Simulation summary

According to DFT (LDA), substitutional S on the Cl site (S_Cl) in melanothallite (Cu2OCl2) (25% S doping) has a density of states within about 0.4 eV of the Fermi level of 0.590 states/eV per atom. According to DFT (LDA), V9Te5Se3 in P1 (remark: doubtful: it includes the strain energy of another functional's geometry) has an energy of formation of -0.43 eV per atom. At the MACE-MPA-0 (machine-learned potential) level, a La2AsTe(110) slab in #123 (t_film = 9.4 Å) shows a surface energy of 0.48 J/m². At the v2-sregTM level, V2Ni3 in Cmcm shows a density of states within about 0.2 eV of the Fermi level of 0.848 states/eV per atom, a spin polarisation near the Fermi level of 7.89 % and a largest spin moment on one atom of 0.582 μB. According to DFT-HSE06, an ordered InSe0.5S0.5(110) slab in #31 (t_film = 11.4 Å) has a theoretical smallest direct gap of 1.347 eV. At the DFT-PBEsol level, substitutional La on the Sr site (La_Sr) in Sn4Zn3CaSr2 in #21 (1/6 substitution) shows a density of states within about 0.4 eV of the Fermi level of 0.291 states/eV per atom. According to PET-OMAD-S (machine-learned potential), SnGe3C in #8 has a shear modulus (Hill average) of 39.79 GPa, a Young's modulus (Hill average) of 102.7 GPa, a highest zone-centre vibration of the computed cell of 593.7 cm⁻¹, a Poisson's ratio (Hill average) of 0.291, a Vickers hardness (empirical estimate) of 6.008 GPa and a longitudinal speed of sound in a polycrystal of 4.776 km/s. At the DFT-PBEsol level, AuSrSbTe3 in #11 shows a bulk modulus of 36 GPa.